Within PBEsol ΔSCF on r2SCAN+rVV10 geometries, a surface O atom (bonded to Si, and to Y of the adsorbate; 0.2 Å below the adsorbate-free surface's top heavy atom) beside the adsorbed product of the step O-Y(MeCp)2* + O3 → O-Y(MeCp)(MeCpO3)* (earlier: Y(MeCp)3 binds at O-H and loses MeCp as MeCpH) on SiO₂(101) (α-cristobalite, single SiOH: 4.9 nm⁻²) (θ = 0.61 nm⁻²) (remark: its lab check passed, but had no case like this; the product may have lower forms) is found to have a core-level O 1s binding energy (from the vacuum level of the adsorbate-free surface, calibrated to one measured line) of 535.99 eV and a core-level O 1s binding-energy shift (relative to the substrate's own line) of -1.95 eV.
Within r2SCAN ΔSCF on r2SCAN+rVV10 geometries, an O atom (in C5HF6O2; bonded to C, and to Hf of the surface) of reacted hexafluoroacetylacetone (enol) (split into C5HF6O2 (on Hf and O) and H (on O)) on clean (001)-oriented monoclinic HfO₂ surface (θ = 0.95 nm⁻²) (remark: its lab check passed, but had no case like this; the surface is metastable, as it has a lower form; other products may be lower) is found to have a core-level O 1s binding energy (from the vacuum level of the adsorbate-free surface, calibrated to one measured line) of 537.00 eV, a core-level O 1s binding-energy shift (relative to the substrate's own line) of 0.95 eV, an initial-state part of the O 1s shift (relative to the substrate's own line) of 0.19 eV and a final-state (screening) part of the O 1s shift (relative to the substrate's own line) of 0.76 eV.